Simulation summary

Formula  Symmetry  Theory  Remark  E_f [eV per atom]
BaCaTi2O6  Pm  r2SCAN  doubtful: it includes the strain energy of another functional's geometry  -3.4